[HISS] H interstitial in amorphous InGaZnO4 (cooling rate 270 K/ps), realization no. 8 of the 168-atom cell, electron chemical potential at the CBM, atomic reference ½H2 (remark: a learned potential made the glass; not checked against measurements): min. E_f over sites (charge state +1) = -0.57 eV, E_form at the most stable site (q = -1, hydride only for q = -1) = 0.38 eV
[a collision-limit estimate on ωB97M-V//PBE0-D3(BJ)] gas-phase reaction Ca(guan)2 → Ca(guan) + guan, guan: N,N'-diisopropyl-2-dimethylamidoguanidinato (remark: not checked against measurements): log10(k∞,max/s⁻¹) at 200 °C = -26.3, log10(k∞,max/s⁻¹) at 300 °C = -17.9, log10(k∞,max/s⁻¹) at 400 °C = -12.0
[r2SCAN] V_O near the a-ZrO2/a-Al2O3 interface, distance to interface 2 = 0.3 Å, in a-Al2O3, nearest neighbors 1 × Al, 2 × Zr (remark: one site in one model; shallow levels aren't counted; the defect moves or rebonds away from this site; a lower structure may be missing): stable charge state q at EF = EV (amorphous ZrO2) = 2 e, equilibrium charge state at EF = EC in a-ZrO2 = 0.00 e
[HSE06 ΔSCF on r2SCAN+rVV10 geometries] hydroxylated m-HfO2(-111) with terminal and bridging OH coverages of 2.3 and 2.3 nm⁻², C atom (bonded to 3 H and Al; C-Al 1.95 Å) of intact adsorbed AlMe2Cl, surface coverage 0.76 nm⁻² (remark: not checked against measurements): C 1s CLS (reference: C bonded to 3 H and Al in AlMe2Cl gas) = -1.79 eV
[collision-limit rate theory on ωB97M-V//ωB97X-D3(BJ)] ligand-exchange pathway from ZrCl4 + AlH3 to ZrHCl3 + AlH2Cl in the gas phase (remark: not checked against measurements; no saddle was found, and the real rate may be far lower): log10 k∞ at 100 °C (upper limit, k∞ in cm³ molecule⁻¹ s⁻¹) = -12.4, log10 k∞ at 200 °C (upper limit, k∞ in cm³ molecule⁻¹ s⁻¹) = -11.4, log10 k∞ at 300 °C (upper limit, k∞ in cm³ molecule⁻¹ s⁻¹) = -10.8, log10 k∞ at 400 °C (upper limit, k∞ in cm³ molecule⁻¹ s⁻¹) = -10.3
[PBE0-D3(BJ)/SMD//B3LYP-D4 with no outer waters] aqueous conversion of [Hf(C2H5NO2)(OH)2(H2O)3]²⁺ (distorted pentagonal bipyramidal, singlet, ligand bound by 2 carboxyl O, protonated at amine N) to [Hf(C2H5NO2)(OH)2(H2O)5]²⁺ (dodecahedral, singlet, ligand bound by 1 carboxyl O, protonated at amine N), balanced by liquid water; ligand, in any protonation state: glycinate (remark: not checked against measurements): standard-state Gibbs free energy change (25 °C) = 29.7 kJ/mol
[LAK on r2SCAN geometries] amorphous oxide with a metal composition of In:Ga:Zn = 3:2:1, In atom (neighbours O at 2.06, 2.08, 2.12, 2.54 and 2.54 Å; H at 1.74 Å; nearest metal Zn at 3.03 Å; 1.74 Å from the defect) at interstitial H (charge -1; as H on metal; nearest metals In at 1.7 Å, In at 2.0 Å, Ga at 2.6 Å, Ga at 2.7 Å and Ga at 3.5 Å) (remark: such values missed their lab check, which had only other elements; a learned potential made the glass; usually not the lowest form at this charge): ¹¹⁵In NMR quadrupolar coupling parameter C_Q = -263 MHz, electric-field-gradient (EFG) asymmetry η = 0.79
[DD-PBE0 on HSE06 geometries] c-silicon, sulfur–carbon complex (S_Si–C_Si), charge +1, spin 1/2, about C3v symmetry, nucleus: Si with 4 Si at 2.35 to 2.37 Å, 3.37 Å from the atom with the most spin, mean of 3 alike (remark: sensitive to the k-mesh; rough, as it's sensitive to the k-mesh; the isotropic part lacks core polarization): ²⁹Si isotropic hf coupling (Axx + Ayy + Azz)/3 = -27.0 MHz, ²⁹Si anisotropic hyperfine parameter b (with A∥ = a + 2b) = -6.10 MHz
[CCSD(T)//PBE0-D3(BJ)] gas-phase reaction ZnMe(CH2tBu) → ZnMe + CH2tBu (remark: the same calculation in ωB97M-V missed its lab check): bond dissociation enthalpy at 298 K = 312.3 kJ/mol
[r2SCAN] platinum dialuminide (Fm-3m), cubic fluorite phase: Bader charge of Al (on the site beside 4 Pt and 6 Al) = 1.93 e, Bader charge of Pt (on the site beside 8 Al) = -3.87 e
[rev-vdW-DF2] decomposition of adsorbed Al(CH3)2F to adsorbed Al(CH3)F and adsorbed CH3 on Al/Rh-terminated RhAl(110) (remark: this method puts whole depositions too far uphill): surface reaction energy ΔE, each adsorbate in its own cell = -0.13 eV
[rev-vdW-DF2 on r2SCAN+rVV10 geometries] one Mn atom on free-standing monolayer 1H-WSe2 with one W vacancy (remark: the same calculation in r2SCAN+rVV10 missed its lab check): binding energy at the most stable site, relative to the free atom (positive = bound) = 7.95 eV, saddle-point energy for permeation relative to the free atom = -7.73 eV, most favorable site energy, adatom on the perfect sheet as reference = -7.59 eV, saddle-point energy for permeation through the sheet, relative to an adatom on the pristine sheet = -7.37 eV
[r2SCAN] oxygen interstitial defect in amorphous In-Ga-Zn oxide of metal composition In:Ga:Zn = 1:2:1, at a site where it rests at charge 0 as a peroxide ion, with O bonded to Ga at 1.89 Å, Zn at 2.09 Å, and O bonded to Zn at 2.03 Å, In at 2.16 Å, Fermi level at the conduction band minimum, against ½O2 (remark: a learned potential made the glass; not checked against measurements, and a related check on crystals missed; a single hole may be bound too weakly; one site in one model; a lower form of another sort isn't counted): energy required to form the defect in charge state -1 = 0.28 eV
[ωB97M-V/C-PCM//B3LYP-D4] aqueous cleavage of the Si-O bond of SiH-O at a corner of the cage Si4O6, whose other corners bear H (a cluster model of hydrogen silsesquioxane) by water, +3 explicit H2O, pure H2O, associative (remark: this method missed its lab check; the change with temperature is unreliable): decadic logarithm of the Eyring–Polanyi rate per bond in s⁻¹ at 80 °C in neat water = 1.8, decadic logarithm of the Eyring–Polanyi rate per bond in s⁻¹ at 160 °C in neat water = 2.3
[r2SCAN+rVV10] amorphous Si3N4 with 4.3 NH2 and 4.3 NH per 100 Å² of surface, reaction [C4H11N]* + MoO2Cl2 → [C4H11N]·MoO2Cl2 at a full inhibitor layer of butylamine (bound by BuNH2 → C4H11N*; 1.7 per nm²), lateral cell area: 1.16 nm² (remark: not checked against measurements; an unconfirmed saddle; its edge-sharing tetrahedra may be unusually reactive; one patch of a glass that a learned potential made; the slab has a lower form): ΔETS (vs. separated reactants) = -1.08 eV, activation energy from the adsorbed state = 0.75 eV
[r2SCAN on HSE06 geometries] wurtzite aluminum nitride (P63mc), nitrogen on the aluminum site (N_Al), charge -3, spin 1/2, about C1 symmetry, nucleus: Al with 5 N at 1.83 to 2.17 Å, 1.97 Å from the atom with the most spin (remark: the isotropic part lacks core polarization): ²⁷Al isotropic hyperfine coupling constant = -15.1 MHz, axial part b of the aluminum-27 hyperfine interaction (A∥ = A_iso + 2b) = 0.40 MHz
[transition-state theory on rev-vdW-DF2//r2SCAN+rVV10] bare Ru(0001), reaction Ru(tmm)(CO)3 → C7H5O3Ru* + H* (by C-H scission; Ru(tmm)(CO)3 = tricarbonyl(trimethylenemethane)ruthenium) at a full inhibitor layer of benzaldehyde (bound by benzaldehyde → C7H5O* + ½ H2; 2.5 per nm²), 1.57 nm² cell, gas at 10 Pa (remark: not checked against measurements; assumes that the H is carried off; the inhibitors move aside, over an unknown barrier; with estimated vibrations): log₁₀ of the net reaction rate per surface site (s⁻¹) at 150 °C, side reactions ignored = -19.1, log₁₀ of the net reaction rate per surface site (s⁻¹) at 250 °C, side reactions ignored = -15.7, log₁₀ of the net reaction rate per surface site (s⁻¹) at 350 °C, side reactions ignored = -13.4
[PBEsol] IrAl3 (P63/mmc), native aluminum interstitial (Al_i) (remark: the same calculation in r2SCAN missed its lab check on diffusion in compounds; may depend on the cell's size; may not be converged with the cell's size; the crystal distorts easily, so it may depend on the cell): Em in the basal plane = 0.78 eV, diffusion barrier within the basal plane with the lowest metastable state along the pathway as the energy zero = 0.49 eV, migration energy along the c axis = 1.26 eV, c-direction migration barrier Em (reference: lowest metastable intermediate on the path) = 0.97 eV
[r2SCAN + SOC] CaCu5-type Cu5La, r2SCAN lattice parameters and atomic positions: a-axis ρ₀λ figure of merit in the constant-mean-free-path approximation = 14.1 ×10⁻¹⁶ Ω m², resistivity–mean free path product for transport along c, constant-λ approximation = 6.80 ×10⁻¹⁶ Ω m², resistivity × mean free path (constant MFP, based on direction-averaged conductivity) = 10.4 ×10⁻¹⁶ Ω m²
[transition-state theory on r2SCAN+rVV10] clean Si(001)-2x1, reaction SiH3CH3(g) → SiH2CH3* + H* (dissociative adsorption; SiH2CH3 goes to the As atom and H to the Si atom) at the two atoms of one dimer (bare Si and bare As), 2.36 nm² slab cell (remark: this method missed its lab check on barriers): log10 k (s⁻¹) for barrier crossing from the adsorbed state, 800 °C = 9.0, log10 k (s⁻¹) for barrier crossing from the adsorbed state, 1000 °C = 9.4
[LAK on r2SCAN geometries] amorphous In-Ga-Zn oxide (In:Ga:Zn = 4:2:3), Ga atom (bonded to 5 O; 3.77 Å from the defect) at an O vacancy holding one H (charge +1; as H on metal; the missing O was bonded to 3 In; nearest metals In at 2.1 Å, In at 2.2 Å, In at 2.4 Å, In at 3.1 Å and In at 3.2 Å) (remark: such values missed their lab check; a learned potential made the glass): nuclear quadrupole coupling constant C_Q of ⁷¹Ga = -23.7 MHz
[RPBE] a Ge dangling bond (backed by three Ge) near the interface of GeO2 on Ge(001), 1.5 Å into the Ge from interface 2, total charge 0, reaction: Ge• + HF → Ge-F + H (remark: one path at one site in one model; the released atom ends up bonded, not free; the reactants have a lower arrangement; not checked against measurements): initial-state energy on the reaction path, measured from the bare neutral dangling bond and isolated HF = 0.47 eV
[ωB97M-V/SMD//B3LYP-D4 with 12 explicit outer waters] the aqueous equilibrium [B(OH)3] + C4H6O6 ⇌ [B(C4H4O6)(OH)] + 2 H2O, ligand, in any protonation state: L-tartrate (remark: not checked against measurements, and ωB97M-V/SMD's mean absolute error on binding constants is 1.8 log units): decadic logarithm of Keq at 25 °C = -1.8, standard Gibbs energy of reaction (ΔrG°) at 25 °C = 10.1 kJ/mol
[r2SCAN ΔSCF on r2SCAN+rVV10 geometries] Si0.5Ge0.5(100)-(2×1), with one H on each dimer atom, surface Ge atom (bonded to H and 2 Ge, and to Cl of the adsorbate; level with the adsorbate-free surface's top heavy atom) beside reacted Cl2 (split into Cl (on Ge) and Cl (on Si)), coverage 0.82 per nm² (remark: one random arrangement of the alloy; a 3p hole stands in for the 3d one; other products may be lower): Ge 3d5/2 core ionization energy (relative to the vacuum level of the surface with no adsorbate, calibrated using one experimental peak) = 34.47 eV, germanium 3d5/2 core-electron binding energy shift (ΔCEBE) from the same level in the substrate = 0.84 eV, Ge 3d5/2 core-level shift excluding final-state screening, relative to the same line of the substrate = 0.52 eV, final-state contribution to the Ge 3d5/2 core-level shift relative to the substrate peak = 0.32 eV